Computed values

Within RPBE, a single Pb adatom on Cu(111) (remark: the same calculation in r2SCAN+rVV10 missed its lab check on barriers) is found to have a hopping diffusion barrier in the easiest direction of 0.037 eV.